Q: What does PBEsol on HSE06 geometries give for the S_Si-Pt_Si associate in Si-I (q = +1, S = 1/2, approximately C1 symmetry)?
A: The spin population summed over all Pt atoms is 0.16 electrons, the spin population summed over all S atoms is 0.03 electrons and the spin population summed over all Si atoms is 0.82 electrons.